DFT results

- Ca2NiAg (space group C2/m): DFT-r2SCAN (remark: the magnetic order is undecided) net spin moment 0.02 μB/atom
- Zr2GeO6 (space group P21/c): DFT-r2SCAN net spin moment 0.00 μB/atom
- ordered LiMg0.5Zn0.5P (space group P-4m2): LAK net spin moment 0.00 μB/atom
- WSb2Se5 (space group P312): r2SCAN+rVV10 net spin moment 0.00 μB/atom
- Rh2Si2Se (space group P21): r2SCAN+rVV10 net spin moment 0.00 μB/atom
- VAsO4 (space group I41md): r2SCAN+U net spin moment 0.00 μB/atom
- BaFe4As4 (space group P4/mmm): DFT-PBEsol net spin moment 0.00 μB/atom
- FrDy2AlO5 (space group P-6m2): DFT-r2SCAN (remark: 4f moments left out) net spin moment 0.00 μB/atom
- NiTe3O8 (space group Ia-3): HSE06+D3 net spin moment 0.00 μB/atom
- Co5SiP2 (space group Pbam): r2SCAN+rVV10 net spin moment 0.40 μB/atom
- PdInF5 (space group Pnna): DFT-r2SCAN net spin moment 0.00 μB/atom
- CoNi2 (space group Pnma): DFT-r2SCAN net spin moment 1.10 μB/atom
- Sr3VSb3 (space group Cmce): DFT-r2SCAN (remark: the magnetic order is undecided) net spin moment 0.14 μB/atom
- Mn6WO12 (space group R-3): DFT-r2SCAN net spin moment 0.00 μB/atom
- Ba2MgMn3N4 (space group P-6m2): DFT-r2SCAN net spin moment 0.00 μB/atom
- Nb4B (space group Cmcm): DFT-r2SCAN net spin moment 0.00 μB/atom
- NiTi2NbN5 (space group Cmcm): DFT-r2SCAN net spin moment 0.00 μB/atom
- Hg5GaP2O (space group I212121): r2SCAN+rVV10 net spin moment 0.00 μB/atom
- AsTeCl (space group R3m): r2SCAN+rVV10 net spin moment 0.00 μB/atom
- Bi2PdHfO6 (space group Pc): r2SCAN+rVV10 net spin moment 0.00 μB/atom
- Bi2SiS5 (space group C2/c): r2SCAN+rVV10 net spin moment 0.00 μB/atom
- Na4Mn2Sc3RhO10 (space group Cm): DFT-r2SCAN net spin moment 0.00 μB/atom
- Zr2Cr3Si5 (space group P1): DFT-r2SCAN net spin moment 0.00 μB/atom
- ThAg2P2 (space group P-3m1): DFT-r2SCAN net spin moment 0.00 μB/atom